DFT results

Crystal, Symmetry, System, Functional, Remark, Result, experiment
V2CuS4, Imm2, -, MACE-MPA-0 (machine-learned potential), without LO-TO splitting, highest zone-center phonon 415 cm-1, -
MgZnSe2, R3m, +1.5% biaxial strain in the (0001) plane, SOGGA11-X, -, calculated band gap 4.36 eV, -
hcp titanium, -, -0.8% axial strain in the [1-100] direction, DFT (PBEsol), -, lattice constant a 2.885 Å; lattice constant c 4.602 Å; density 4.767 g/cm³; mean distance to the nearest neighbour 2.841 Å; shortest distance from Ti to its first shell of neighbours 2.841 Å; longest distance from Ti to its first shell of neighbours 2.908 Å, "unstrained Ti (P63/mmc): density 4.5 g/cm³ (wire); unstrained Ti (cph, P63/mmc): a = 2.95, c = 4.68 Å"
BeMgZn2Te4, No. 111, -, r2SCAN meta-GGA, -, electron effective mass 0.18 m_e, -
MnFe2Ni3, No. 123, -, DFT (PBEsol), without LO-TO splitting, highest zone-center phonon 265 cm-1, -
Pb5S2Se2Te, No. 160, -, HSE06 hybrid DFT, -, calculated band gap 0.85 eV, -
D03-ordered triiron aluminide, -, (001) in-plane biaxial strain of -1%, HSE12s, "doubtful: the cells may be in different spin or electronic states, so their differences needn't come from the stated change", lowest optical phonon at the zone centre (negative if imaginary) -437.6 cm⁻¹, -
NbRh3Ge2, No. 123, -, SevenNet-0 (machine-learned potential), -, elastic constant C11 195.6 GPa; elastic constant C12 167.8 GPa; elastic constant C13 179.2 GPa; elastic constant C33 218.8 GPa; elastic constant C44 -17.18 GPa, -